{"formula": "TiFeIrGa", "sg": "F-43m", "case": "(110) surface plane, 10.5 Å film", "xc": "DFT-LDA", "magnetic moment per atom [Bohr magnetons per atom]": 0.17}
{"formula": "cubic double perovskite Ba2CaReO6", "case": "La at the Ba position, 1 in 8", "xc": "vdW-DF-cx", "remark": "doubtful: it includes the strain energy of another functional's geometry", "substitution energy E_sub [eV]": 0.06}
{"formula": "Sc3P", "sg": "Pnma", "case": "(010) surface plane, 4.1 Å film", "xc": "HSE06 hybrid DFT", "remark": "doubtful: it includes the strain energy of another functional's geometry", "surface energy σ [J/m^2]": 1.59}
{"formula": "Ta7MoSi4", "sg": "C2", "case": "middle pair", "xc": "HSE12s", "DOS near EF (about ±0.4 eV) [states/eV per atom]": 0.469}
{"formula": "TaAu", "sg": "P4/mmm", "case": "(110) surface plane, 12.2 Å film", "xc": "rMS-RPBEl", "vacuum work function [eV]": 4.23}
{"formula": "In5Ga3TeSe7", "sg": "Pm", "case": "As substituting for Se (site 1 of 7), 14.3% As", "xc": "r2SCAN+D3(BJ)", "volumetric strain based on volume per atom [%]": -0.795}
{"formula": "Bi2AsSe", "sg": "R-3m", "case": "(10-10) surface plane, 10.6 Å film", "xc": "DFT-LDA", "vacuum work function [eV]": 4.39}
{"formula": "InGa4BP6", "sg": "P3m1", "xc": "r2SCAN+rVV10", "theoretical largest spacing between adjacent energy levels near the Fermi level [eV]": 0.427, "theoretical energy gap between occupied and unoccupied states [eV]": 0.427}